Calculated properties

| formula | symmetry | theory | remark | result |
|---|---|---|---|---|
| Ba3Sn2 | P43212, #96 | r²SCAN+SOC | The undoped crystal's own electrons and holes change the coefficient by 10 μV/K or more up to 10¹⁹ per cm³ at 600 K and up to 10²⁰ at 900 K, and the second set's often at heavier doping and lower temperature too. Those values, of which some even have their sign reversed, hang on the gap, and on giving electrons and holes the same relaxation time. r2SCAN usually makes a gap too narrow. HSE06 gives these bands a gap of 0.71 eV | conductivity-to-relaxation-time ratio (undoped, a direction, 300 K) 3.8e-05 ×10¹⁸ per Ω m s; conductivity-to-relaxation-time ratio (undoped, a direction, 600 K) 0.028 ×10¹⁸ per Ω m s; conductivity-to-relaxation-time ratio (undoped, a direction, 900 K) 0.27 ×10¹⁸ per Ω m s |
| CuAu-type CuInS2 | - | r²SCAN+SOC | The undoped crystal's own electrons and holes change the coefficient by 10 μV/K or more up to 10¹⁹ per cm³ at 600 K and up to 10²⁰ at 900 K, and the second set's often at heavier doping and lower temperature too. Those values, of which some even have their sign reversed, hang on the gap, and on giving electrons and holes the same relaxation time. r2SCAN usually makes a gap too narrow. HSE06 gives these bands a gap of 1.12 eV | conductivity-to-relaxation-time ratio (undoped, a direction, 300 K) 0.0049 ×10¹⁸ per Ω m s; conductivity-to-relaxation-time ratio (undoped, a direction, 600 K) 0.25 ×10¹⁸ per Ω m s; conductivity-to-relaxation-time ratio (undoped, a direction, 900 K) 1.1 ×10¹⁸ per Ω m s; conductivity-to-relaxation-time ratio (undoped, c direction, 300 K) 0.0056 ×10¹⁸ per Ω m s; conductivity-to-relaxation-time ratio (undoped, c direction, 600 K) 0.28 ×10¹⁸ per Ω m s; conductivity-to-relaxation-time ratio (undoped, c direction, 900 K) 1.2 ×10¹⁸ per Ω m s |